Calculated properties

compound, symmetry, system, functional, remark, q_min (lowest stable charge state) [e]
ordered PbZr0.5Ti0.5O3, R3m, Cr_i, HSE06, a lower state may be missing; a further charge may be stable; this method missed its lab check, 0.00